Al3GaN4 [P3m1] was studied in r²SCAN (remark: doubtful: it includes the strain energy of another functional's geometry), where its energy of mixing from AlN and GaN in the P63mc structure equals 7.013 meV/atom. AlGaN2 [P3m1] was studied in PET-OMat-S (machine-learned potential) (remark: doubtful: the cell and its end members may not have kept one structure), where its energy of mixing from AlN and GaN in the P63mc structure equals 7.972 meV/atom.